{"compound": "bare Si0.5Ge0.5(100), with buckled dimers (p(2×2))", "system": "Hf atom (bonded to 4 N, and to 2 Ge of the surface) of intact adsorbed Hf(NMe2)4, coverage 0.82 per nm²", "method": "PBEsol ΔSCF on r²SCAN+rVV10 geometries", "remark": "not checked against measurements; one random arrangement of the alloy; a bond of the surface opens; less sure, as electrons probably drifted into a level that the hole pulls down; less sure for a transition metal in a compound", "Hf 4f7/2 CLS (reference: Hf bonded to 4 N in gas-phase TDMAHf) [eV]": 0.51}
{"compound": "pristine molybdenum (110) substrate", "system": "O atom (bonded to C and Ti, and to Mo of the surface; one of 4 alike) of intact adsorbed Ti(OMe)4, 0.89 nm⁻² coverage", "method": "r²SCAN ΔSCF on r²SCAN+rVV10 geometries", "remark": "not checked against measurements", "core-level O 1s binding-energy shift (relative to O bonded to C and Ti in gaseous Ti(OMe)4, after adding the adsorbate-free surface's work function) [eV]": -0.72, "initial-state part of the O 1s shift (relative to O bonded to C and Ti in gaseous Ti(OMe)4, after adding the adsorbate-free surface's work function) [eV]": 1.66, "final-state (screening) part of the O 1s shift (relative to O bonded to C and Ti in gaseous Ti(OMe)4, after adding the adsorbate-free surface's work function) [eV]": -2.38}
{"compound": "CoSi₂", "space_group": "Fm3̄m", "system": "Fᵢ diffusion", "method": "r²SCAN+rVV10 + harmonic transition-state theory on rescaled r²SCAN geometries and vibrations", "remark": "not checked against measurements; reaching this path from the most stable site may cost more", "common logarithm of the diffusion constant in m² s⁻¹ at 100 °C": -29.7, "common logarithm of the diffusion constant in m² s⁻¹ at 400 °C": -19.8, "common logarithm of the diffusion constant in m² s⁻¹ at 800 °C": -15.2, "Arrhenius activation energy Ea of diffusion at 400 °C [eV]": 1.64, "log₁₀[D₀/(m² s⁻¹)] at 400 °C": -7.5}
{"compound": "rutile SnO2", "space_group": "P42/mnm", "system": "N on O's site next to Zn on Sn's site, charge -2, spin 1/2, about C2v symmetry, nucleus: Sn with 5 O at 2.07 to 2.10 Å and 1 N at 2.08 Å, 2.08 Å from the atom with the most spin, mean of 2 alike", "method": "DD-PBE0 on HSE06 geometries", "site spin magnetisation (Voronoi-cell integration) [electrons]": -0.004}
{"compound": "m-ZrO₂", "system": "Ni_Zr, spin-polarized, total moment 2 μB at charge state 0 and 1 μB at charge state -1", "method": "DD-r²SCAN", "remark": "the same atoms are lower as another defect; such values missed their lab check", "effective phonon energy ħΩ in charge state 0, along the 0/-1 configuration coordinate [meV]": 35, "E_rel (q = -1, from the q = 0 geometry) [eV]": 1.40, "dimensionless Huang–Rhys coupling constant S for the defect relaxing in charge state -1 from its charge 0 geometry": 32, "effective phonon energy ħΩ in charge state -1, along the 0/-1 configuration coordinate [meV]": 39, "emission linewidth at 0 K for electron capture by the 0 charge state [eV]": 0.57}
{"compound": "Ge on Si's site near the interface of SiO2 on Si3N4", "system": "0.9 Å into the amorphous SiO2 from interface 2, at a site bonded to 1 N + 3 O", "method": "TASK", "remark": "one site in one model; the same calculation in HSE06 missed its lab check", "Et − Ev (0/-2), a-Si₃N₄ [eV]": 2.78}
{"compound": "amorphous silicon nitride with excess silicon and 13 at.% incorporated H (SiN:H, simulated as Si₅₂N₅₆H₁₆)", "system": "reaction Si-H + H2 → Si-H + H2 of one molecule with one Si-H bond, lowest value found among bonds of this type", "method": "PBE0-D3(BJ) on r²SCAN+rVV10 geometries", "remark": "the same calculation in r2SCAN+rVV10 missed its lab check on reaction energies; the glass is a bond-switching model; an exchange, so it measures only a rearrangement of the glass", "E(reacted glass) + E(gas-phase by-product) − E(pristine glass) − E(gas-phase reactant) [eV]": 0.00}
{"compound": "baddeleyite-type HfO₂", "system": "C_O-La_Hf, at the O site with 4 Hf neighbors (average distance 2.20 Å), spin moment 1 μB in the -2 charge state and 0 μB in the -3 charge state, with the -3 charge state in a metastable structure", "method": "DD-r²SCAN", "remark": "the pair isn't bound at some charges; such values missed their lab check", "vertical emission energy for radiative electron capture at charge state -2 [eV]": 1.11, "vertical optical transition energy for electron ionization at q = -3 [eV]": 3.06}
{"compound": "In-site Sn with added F close to the a-HfO₂/a-In₂O₃ interface", "system": "within non-crystalline In₂O₃, 0.3 Å from interface no. 1", "method": "r²SCAN", "remark": "one site in one model; a metastable level in HSE06; the glass itself may hold the carrier; its depth differs with its charge; the same calculation in HSE06 missed its lab check", "Et − Ev (+1/0), a-In₂O₃ [eV]": 0.19}
{"compound": "a-GaZnO (Ga:Zn = 2:1)", "system": "O atom (bonded to 3 Ga; 2.44 Å from the defect) at an O vacancy (charge 0; the missing O was bonded to 2 Ga and 1 Zn; nearest metals Ga at 1.4 Å, Zn at 1.7 Å, Ga at 1.8 Å, Zn at 3.3 Å and Ga at 3.5 Å)", "method": "r²SCAN", "remark": "not checked against measurements; a learned potential made the glass; with the core hole its sign may differ", "O 1s binding energy shift in the initial-state approximation, relative to the O mean in the pristine film [eV]": 0.01, "ΔEB(O 1s, initial state) with respect to the same site in the defect-free cell [eV]": 0.01}
{"compound": "ZnGaInO₄", "space_group": "P2/m", "system": "N_O-Hᵢ, cation-ordered model, O sublattice site surrounded by 2 Ga + 2 Zn at 2.03 Å on average, spin moment 1 μB at charge +1 and 0 μB at charge 0, higher-energy local minimum at charge +1", "method": "DD-r²SCAN", "remark": "one charge is never the lowest (negative U); the pair isn't bound at some charges; such values missed their lab check", "vertical emission energy for radiative electron capture at charge state +1 [eV]": 1.40, "vertical absorption energy for exciting a valence band electron to the defect at charge +1 [eV]": 2.68}
{"compound": "Ge", "system": "C_Ge-P_Ge, spin-polarized, total moment 0 μB at charge state +1 and 1 μB at charge state 0", "method": "r²SCAN", "remark": "a lower electronic state was found; the pair isn't bound at some charges; such values missed their lab check", "E_rel (q = +1, from the q = 0 geometry) [eV]": 0.56}
{"compound": "bare InSb(110)", "system": "reaction H2O(g) → OH* + H* (dissociative adsorption; OH goes to the In atom and H to the Sb atom) at two bonded surface atoms (bare In and bare Sb), 1.80 nm² surface cell", "method": "r²SCAN+rVV10", "transition-state Bader charge of the reacting Sb atom [e]": -0.23, "transition-state Bader charge of the reacting In atom [e]": 0.85, "transition-state Bader charge of the reacting O atom [e]": -1.16, "transition-state Bader charge of the reacting H atom [e]": -0.03}
{"compound": "bare Cu(100)", "system": "C atom (bonded to H, 2 C and Ru, and to Cu of the surface) of intact adsorbed Ru(EtCp)2, coverage 0.99 per nm²", "method": "RPBE ΔSCF on r²SCAN+rVV10 geometries", "remark": "its lab check passed, but had no case like this; partly dissociated, with a bond stretched by over 18%", "C 1s binding energy (referenced to the Fermi level, calibrated to one measured line) [eV]": 284.39}
{"compound": "a bilayer of MoSSe (S-Mo-Se from the bottom) on MoSSe (Se-Mo-S from the bottom) in AbA BcB stacking", "system": "at -4% biaxial strain, sites lettered from the bottom, anions in capitals", "method": "HSE06-D3(BJ) on r²SCAN+rVV10 geometries", "remark": "not checked against measurements", "change in electrostatic potential from the bottom vacuum to the top vacuum [mV]": -49.7}
{"compound": "GaN", "system": "Be_Ga-Ca_Ga, spin-polarized, total moment 1 μB at charge state -1 and 0 μB at charge state -2", "method": "HISS", "remark": "the pair isn't bound at some charges", "mass-weighted lattice relaxation ΔQ between the -1 and -2 charge states [amu^½ Å]": 1.75, "maximum atomic displacement between charge states -1 and -2 [Å]": 0.15}
{"compound": "the aqueous cleavage of the Si-O bond of SiF3-OSi(OH)3 (a cluster model of SiO2) by water", "system": "1 further explicit water, in pure water, associative path", "method": "r²SCAN-D4/SMD//B3LYP-D4", "remark": "this method missed its lab check", "Gibbs free energy of the fourth transition state (Si-O bond cleavage) relative to the separated reactants at 25 °C [kJ mol⁻¹]": 32.9, "G(product complex) − G(separated reactants) at 25 °C [kJ mol⁻¹]": 20.9}
{"compound": "gaseous AsF2Br", "system": "name: bromodifluoroarsine", "method": "binary-encounter-Bethe (BEB) theory on G0W0 levels//ωB97X-D3(BJ)", "remark": "not checked against measurements", "electron energy at the ionization cross section maximum [eV]": 81}
{"compound": "a-InZnO (In:Zn = 5:1)", "system": "O atom (bonded to 2 In and 2 Zn at 2.01 to 2.09 Å), quenched, defect-free, sample ID 3", "method": "HSE06 on r²SCAN geometries", "remark": "such values missed their lab check; a learned potential made the glass", "¹⁷O quadrupolar coupling constant C_Q [MHz]": 3.32}
{"compound": "c-BN", "system": "Be_B-C_B, charge 0, Cs symmetry, atom: the defect's C, with 4 N as neighbours", "method": "RPBE at r²SCAN's lattice", "Einstein wavenumber ν̃_E in the stiffest direction with the remaining atoms held fixed [1/cm]": 980}
{"compound": "wurtzite-type AlN with yttrium substituted on 8.33% of the cation sites", "system": "uniform switching path through layered-hexagonal, (0001) film, ε_biax = +1%, one quasirandom Al₄₄Y₄N₄₈ cell", "method": "r²SCAN+rVV10", "remark": "not checked against measurements", "polarisation switching barrier [meV per formula unit]": 336.8, "ΔE between final and initial polarization states, E_final − E_initial, with dopants kept on their original sites [meV per formula unit]": 0.6}
{"compound": "ligand-exchange pathway from GeH₄ + AlI₃ to GeH₃I + AlHI₂ in the gas phase", "method": "ωB97X-D3(BJ)", "d(Ge–I) of the new bond in the first product [Å]": 2.49, "BO_Mayer(Ge–I) of the new bond in product 1": 1.04, "Hirshfeld partial charge on the Ge atom of the first product [e]": 0.27, "r(Al–H) for the bond formed in the second product [Å]": 1.57, "Mayer bond index for the Al-H bond formed in the second product": 0.96, "Hirshfeld atomic charge of Al in the second reaction product [e]": 0.41}
{"compound": "fluorinated α-Al₂O₃(0001), θ(F) = 10.2 nm⁻²", "system": "reaction Al* + 3 F* + 2 H2O(g) → Al vacancy + AlF(OH)2(g) + 2 HF(g) at a top Al atom (originally bonded to 3 F and 3 O), rebuilt surface, 1.37 nm² simulation cell", "method": "r²SCAN+rVV10", "remark": "this method missed its lab check on which materials etch; the surface has many rebuilt forms, and lower ones may exist", "energy of the overall reaction per atom removed [eV]": 5.74}
{"compound": "AlNi", "space_group": "Pm3̄m", "system": "Ru randomly substituted for Ni, c = 6.1/100 per lattice site, or 12% relative to Ni sites only", "method": "GGA-PBEsol", "typical dNN(Ru–Ru) [Å]": 3.69, "typical nearest-neighbor distance from Ru to Ni [Å]": 2.85, "typical nearest-neighbor distance from Ru to Al [Å]": 2.50, "typical dNN(Ni–Ni) [Å]": 2.84, "typical nearest-neighbor distance from Ni to Al [Å]": 2.46, "typical dNN(Al–Al) [Å]": 2.83}